[r2SCAN+rVV10] germanium-doped tetragonal-phase ZrO2 (P42/nmc), doping level 6.25% of cation sites, lattice-matched to the polar phase's (111) plane under -2% biaxial strain, own minimum-energy orientation, cation disorder from a single Zr30Ge2O64 SQS: Q_Bader(Ge), mean = 2.50 e, Q_Bader(Zr), mean = 2.69 e, Q_Bader(O), mean = -1.34 e